DFT results

compound & case & functional & remark & core-level In 3d binding-energy shift (relative to its element's mean in the defect-free film) [eV] \\
\hline
low-density amorphous structure of InGaZnO$_{4}$ at 5.53 grams per cubic centimetre & In atom (with a share of the trapped electrons; neighbours O at 2.08, 2.12, 2.29 and 2.45 Å; nearest metal In at 2.75 Å; 1.55 Å from the defect) at an O vacancy (charge 0; the missing O was bonded to 2 In and 1 Ga; nearest metals In at 1.5 Å, In at 2.0 Å, Ga at 2.9 Å, Ga at 3.2 Å and In at 3.2 Å) & HSE06 ΔSCF on r2SCAN geometries & not checked against measurements; a learned potential made the glass & -0.30 \\